Computed values

Q: What does GGA-PBEsol give for VIrGe in F-43m?
A: The energy of formation is -0.45 eV/atom.

Task: estimate the GGA-PBEsol result for NdGeBi in Cmcm.
Answer: density 9.059 g/cm³, mean distance to the nearest neighbour 2.958 Å, lattice constant a 4.551 Å, lattice constant b 16.52 Å, lattice constant c 4.152 Å and mean distance from the Nd site to its 12 nearest neighbours 3.348 Å

Task: estimate the mBEEF result for PtCu in Cmcm.
Answer: density of states within about 0.2 eV of the Fermi level 0.793 states/eV per atom and mean Fermi velocity 3.552 10⁵ m/s

Task: estimate the r²SCAN result for CsAuHgTe$_{2}$ in Cmme.
Answer: hole mass (harmonic mean over directions) 0.568 m_e